Al4 As1 Ga1 P4 in R3m (under +1.2% shear between [0001] and [11-20]) was studied in r2SCAN (remark: doubtful), where its electron band mass equals 0.33 m0. MgZnSe2 in R3m (+2.4% biaxial strain in the (10-10) plane, other dimensions held) was studied in HSE06, where its electron band mass equals 0.16 m0. Within r2SCAN+D3(BJ)-ATM, C8H8OS2 in P-1 ((001) biaxial strain, ε∥ = +1.5%, ε⊥ = 0) is found to have an electron band mass of 5.27 m0. Within r2SCAN, Mg3 Se1 Te5 Zn3 in P3m1 is found to have an electron band mass of 0.24 m0.